First-principles data

Li3AgSi2O6 (space group P21) was studied in HSE06 hybrid DFT, where its E$_{form}$ equals -2.3 eV per atom. RuCuAl2 (space group R3m) was studied in PET-OMat-S (machine-learned potential), where its V/N equals 14 Å³/atom. tetragonal CuAgBa$_{2}$Te$_{2}$F$_{2}$ (space group #115) was studied in DFT (PBEsol), where its directionally averaged hole effective mass (harmonic mean) equals 0.469 mₑ. Within HSE12, tetragonal Bi$_{5}$In$_{2}$Ga$_{3}$ (space group #119) (biaxial ε$_{∥}$ = +2.4%, (100) plane) is found to have a V/N of 35 Å³/atom.